Calculations on Al3Sc(111) on BaF2(111) (fluorite structure) with r2SCAN+rVV10 with HSE06 band edges yield an electron barrier of 2.55 eV. With r2SCAN+rVV10, we obtain for the lithium aluminate (100) (γ-LiAlO2 structure)/iron(110) interface (remark: this method failed a lab check: a work of adhesion's change between two substrates) a contact angle of 136 degrees. Calculations on PdCoO2 in contact with diamond(110) with r2SCAN yield an interface energy of 3.78 J/m². With a dielectric-dependent hybrid+SOC, we obtain for the SrSn0.25Zr0.75O3/lanthanum scandate interface, strained to KNbO3 (001) (remark: this method failed a lab check: barrier for electrons) an electron barrier from the first layer into the second of 0.395 eV. With r2SCAN+rVV10 with HSE06 band edges, we obtain for a titanium aluminide (101)/tin dioxide (101) stack (remark: this method failed a lab check: a barrier's change between two metals on one substrate) an electron barrier of -0.38 eV and a hole barrier of 3.23 eV. With r2SCAN+rVV10, we obtain for the yttrium fluoride (010) (β-YF3 structure)/tantalum(110) interface a spacing of 2.27 Å. With r2SCAN+rVV10, we obtain for the molybdenum mononitride (11-20)/titanium trialuminide (112) interface a work of separation of 3.77 J/m², a shortest distance across of 2.03 Å and a contact potential of -0.01 eV. Calculations on a film of barium oxide (100) on gold(III) oxide (010) with r2SCAN+rVV10 with HSE06 band edges yield a valence offset (film less substrate) of 0.44 eV and a conduction offset (film less substrate) of 1.16 eV. Calculations on I-42d CdSnP2(100) on I-42d CdGeAs2(100), fit 3 with r2SCAN+rVV10 with dielectric-dependent hybrid r2SCAN band edges (remark: not checked against measurements) yield a valence offset (film less substrate) of -0.44 eV and a conduction offset (film less substrate) of 0.40 eV. With HSE06+SOC, we obtain for the In0.25Ga0.75As0.3125P0.6875/aluminum arsenide interface, strained to AlAs0.8125P0.1875 (001) an electron barrier from the first layer into the second of -0.090 eV, a hole barrier from the first layer into the second of 0.268 eV, a computed first layer's gap of 1.758 eV and a computed second layer's gap of 1.936 eV. With r2SCAN+rVV10 with HSE06 band edges, we obtain for a film of titanium cobalt antimonide (110) on cubic germanium telluride (110) a valence offset (film less substrate) of -0.82 eV and a conduction offset (film less substrate) of 0.30 eV. Calculations on MoIr in contact with InAlAs2(110) with r2SCAN with HSE06 band edges (remark: this method failed its lab check) yield an electron barrier of 0.41 eV and a hole barrier of 0.95 eV. With r2SCAN, we obtain for CrY on top of amorphous zirconia (remark: a learned potential made the glass) a work function of the parted electrode of 3.078 eV and a unrelaxed work of separation of 4.197 J/m². With r2SCAN+rVV10 with HSE06 band edges, we obtain for a film of lead telluride (111) on cadmium telluride (111)B, coincidence cell 3 (remark: this method missed its lab check) a valence offset (film less substrate) of 0.12 eV and a conduction offset (film less substrate) of -0.79 eV. In experiments on the interface of PbTe with CdTe, the valence band offset is 0.135 eV (in size, (111) face, PbTe on CdTe(111)B, photoemission) and the conduction band offset is 1.145 eV (in size, (111) face, PbTe on CdTe(111)B, photoemission). Calculations on niobium monosulfide in contact with germanium(110) with r2SCAN with HSE06 band edges (remark: this method failed its lab check) yield an electron barrier of 0.56 eV and a hole barrier of 0.09 eV. Calculations on the hexagonal copper aluminum oxide (11-20)/tantalum pentoxide (100) interface with r2SCAN+rVV10 yield a work of separation of 1.38 J/m², a shortest distance across of 1.79 Å and an interface dipole of -0.37 eV. With r2SCAN+rVV10 with HSE06 band edges, we obtain for a titanium diselenide (0001)/zinc metasilicate (010) stack (remark: this method failed a lab check: a barrier's change between two metals on one substrate) an electron barrier of 2.89 eV and a hole barrier of 2.66 eV. With r2SCAN+rVV10, we obtain for monolayer WSi2N4 on CoSi2(111) a unrelaxed work of separation of 0.328 J/m², a spacing of 3.349 Å, a work function of the contact of 5.131 eV and a change of vacuum level on adding the sheet of -0.391 eV. Calculations on Pm-3m SrMg(110) on P4/nmm LiOH(001) with r2SCAN+rVV10 (remark: this method failed a lab check: work of separation) yield a work of separation of 0.40 J/m². With r2SCAN+rVV10 with dielectric-dependent hybrid r2SCAN band edges, we obtain for a film of InGaSb2(001) [zincblende (100)] on zinc telluride (100), coincidence cell 2 (remark: not checked against measurements) a valence offset (film less substrate) of 0.70 eV and a conduction offset (film less substrate) of -1.55 eV. Calculations on Ru(0001) on LiCl(001) (rock salt structure) with r2SCAN+rVV10 (remark: this method failed a lab check: a work of adhesion's change between two substrates) yield a work of separation of 0.52 J/m², a work of adhesion (at most twice the metal's surface energy) of 0.52 J/m² and a contact angle of 147 degrees. Calculations on SiO2/Si(111):Ge_Si, interface site, abrupt model (0.49×10¹⁴/cm²) with r2SCAN (remark: an idealized interface; this method failed its lab check) yield a segregation energy (from the interior of Si) of -0.09 eV and a potential step from the dopant (rise of SiO2's bands against Si's) of -0.01 eV. With r2SCAN+rVV10 with HSE06 band edges, we obtain for a film of zinc selenide (110) on HgCdTe2(100) [zincblende (110)] a valence offset (film less substrate) of -0.78 eV and a conduction offset (film less substrate) of 1.13 eV. With r2SCAN+rVV10, we obtain for the thallium(0001)/pentamolybdenum trisilicide (110) interface a work of separation of 1.94 J/m², a shortest distance across of 2.91 Å and a contact potential of -1.02 eV. Calculations on a zirconium nitride (100)/Ba2ZnSb2(010) stack with r2SCAN+rVV10 with HSE06 band edges (remark: this method failed a lab check: a barrier's change between two metals on one substrate) yield an electron barrier of 0.12 eV and a hole barrier of 0.50 eV. Calculations on the bismuth trifluoride (101)/Ba3W2O9(11-23) interface with r2SCAN+rVV10 yield a work of separation of 0.91 J/m², a shortest distance across of 2.09 Å and an interface dipole of 1.01 eV. Calculations on magnesium in contact with gallium nitride (10-10) with r2SCAN yield an interface energy of -0.05 J/m². With r2SCAN+rVV10 with HSE06 band edges, we obtain for a nickel disilicide (110)/barium tungstate (001) stack (remark: this method failed a lab check: a barrier's change between two metals on one substrate) an electron barrier of 1.68 eV and a hole barrier of 4.53 eV. Calculations on B in place of Si at the interface of Ti3SiC2(0001) on 4H-SiC(0001) (0.76×10¹⁴ per cm²) with r2SCAN (remark: an idealized interface; this method failed its lab check on Si and Ge) yield a shift of the electron barrier (doped less clean) of 0.00 eV. Calculations on largely disordered TlW on top of amorphous zirconia, with 2 interfacial O atoms per nm² with r2SCAN (remark: a learned potential made the glass; this method failed its lab check) yield an effective work function of 4.235 eV. Calculations on Gd3Si5 in contact with silicon(100), with segregated Zr with r2SCAN with HSE06 band edges (remark: this method failed its lab check; 4f levels left out) yield an electron barrier of 0.28 eV and a hole barrier of 0.84 eV. Calculations on a film of hexagonal cadmium selenide (11-20) on gadolinium tantalate (010) with r2SCAN+rVV10 with HSE06 band edges (remark: 4f levels left out) yield a valence offset (film less substrate) of 2.50 eV and a conduction offset (film less substrate) of -1.64 eV.